Calculated properties

Calculations on In2Al3NAs4 (Cm) with r²SCAN yield an E_form of -0.48 eV atom⁻¹.
Calculations on CuAuBr2 (P-4m2) with PET-OMat-S (machine-learned potential) (remark: doubtful: it includes the strain energy of another functional's geometry) yield an E_form of -0.12 eV atom⁻¹.
Calculations on Sc2BN3 (P-3m1) with GGA-PBE (remark: doubtful: it includes the strain energy of another functional's geometry) yield an E_form of -0.72 eV atom⁻¹.
With LDA, we obtain for RuVBa2O6 (P4/mmm) (remark: doubtful: it includes the strain energy of another functional's geometry) an E_form of -2.62 eV atom⁻¹.
With MS2, we obtain for ordered W0.5Mo0.5 (P2_1/m) (remark: doubtful: it includes the strain energy of another functional's geometry) an E_form of 0.00 eV atom⁻¹.
With r²SCAN, we obtain for HfGeO4 (P-4m2) (remark: doubtful: it includes the strain energy of another functional's geometry) an E_form of -2.60 eV atom⁻¹.
With PW91, we obtain for GaY5N6 (P-6m2) (remark: doubtful: it includes the strain energy of another functional's geometry) an E_form of -1.36 eV atom⁻¹.
Calculations on MnFeCo3Pd3 (Pmmm) with LDA yield an E_form of 0.10 eV atom⁻¹.
With GGA-PBE, we obtain for WNbO4 (Cmmm) an E_form of -2.18 eV atom⁻¹.
Calculations on Al8Cu4Y (I4/mmm) with GGA-PBE yield an E_form of -0.31 eV atom⁻¹.
Calculations on Sn2GeSiO8 (Cmmm) with MACE-MPA-0+D3(BJ) (machine-learned potential) yield an E_form of -2.08 eV atom⁻¹.
With LDA, we obtain for Bi3Sr2K5 (I4/mmm) an E_form of -0.65 eV atom⁻¹.
With SevenNet-0 (machine-learned potential), we obtain for Sn4ZnO5 (R-3m) an E_form of -0.89 eV atom⁻¹.
Calculations on ordered Si0.5Ge0.5O2 (Cmmm) with GGA-PBE (remark: doubtful: it includes the strain energy of another functional's geometry) yield an E_form of -2.02 eV atom⁻¹.
Calculations on W2GaCuO8 (P2) with RPBE yield an E_form of -1.68 eV atom⁻¹.
With r²SCAN, we obtain for ScAlO3 (P63/mmc) an E_form of -3.57 eV atom⁻¹.
With r²SCAN, we obtain for AuPd6In (P4/mmm) an E_form of -0.28 eV atom⁻¹.
Calculations on Ge2ScSbTe5 (Cm) with GGA-PBEsol yield an E_form of -0.37 eV atom⁻¹.
Calculations on Ta2Se5 (Cmmm) with MS2 (remark: doubtful: it includes the strain energy of another functional's geometry) yield an E_form of -0.33 eV atom⁻¹.
With optB88-vdW, we obtain for NbKCl6 (P2_1) an E_form of -1.76 eV atom⁻¹.
Calculations on AsTe2I (Pmma) with WC yield an E_form of -0.09 eV atom⁻¹.
With PET-OMAD-S (machine-learned potential), we obtain for BiTe3 (R3m) an E_form of 0.02 eV atom⁻¹.
With PBE+U, we obtain for Mn3YBa2O8 (P4/mmm) an E_form of -2.71 eV atom⁻¹.
Calculations on Zn3MoN4 (P21) with PET-OMAD-S (machine-learned potential) yield an E_form of -0.16 eV atom⁻¹.